Calculations on Cu<sub>2</sub>In<sub>5</sub>Ti<sub>4</sub> in P2/m with r2SCAN yield a number of electrons in occupied 3d states per Ti atom of 3.0, an occupied Ti 3d band center relative to the Fermi level of -1.55 eV, a number of electrons in occupied 3d states per Cu atom of 9.6, an occupied Cu 3d band center relative to the Fermi level of -3.74 eV, a number of electrons in occupied 5s states per In atom of 1.1 and an occupied In 5s band center relative to the Fermi level of -6.06 eV.